Calculated properties

formula; space group; functional; computed smallest direct gap [eV]
InGa5P4As2; #156; evGW0@r2SCAN; 1.409
BeZnSe2; #160; LDA; 2.059